We ran PET-MAD-S 1.6 (machine-learned potential) on ZrNbSb (I4/mmm) ((100)-plane biaxial strain: -2%) and found that its minimum optical phonon frequency ω_min at the Γ point (imaginary modes negative) is 75.03 cm⁻¹.
When LaFe2Ge2 (I4/mmm) is calculated with LDA, the atomic volume is 16.3 Å3/atom.
When Sr3La4O9 (R3) is calculated with SevenNet-0 (machine-learned potential), the atomic volume is 18.9 Å3/atom.
When Al5P3BiSb (R3m) is calculated with LDA (remark: doubtful: it includes the strain energy of another functional's geometry), the formation enthalpy is -0.28 eV/atom.
We ran HSE06 on rhombohedral tetraaluminium tricarbide (R-3m) ((10-10)-plane biaxial strain: -2%) and found that its calculated Eg is 1.95 eV. Measurements on unstrained Al4C3 (R-3m) find a band gap of 3.0 eV (approximate value).
We ran PBEsol on Rb3TlCl4 (I4/mmm) ((100)-plane biaxial strain: +3%) and found that its minimum optical phonon frequency ω_min at the Γ point (imaginary modes negative) is -41.21 cm⁻¹, its average ε∞ is 2.790 and its polarization-averaged long-wavelength refractive index is 1.670.
When CuIrS2 (R-3m) is calculated with PBEsol (remark: without LO-TO splitting), the highest-frequency Γ mode without LO–TO splitting is 450 cm⁻¹.
When sodium germyl (R3m) is calculated with r2SCAN, the atomic volume is 16.4 Å3/atom.